DFT results

| Formula | Space group | Method | Energy above hull [meV/atom] | Cohesive energy [eV/atom] | Density [g/cm³] |
|---|---|---|---|---|---|
| C30H30N2O16Y2 | P-1 | r2SCAN+rVV10 | 147 | 5.23 | 1.82 |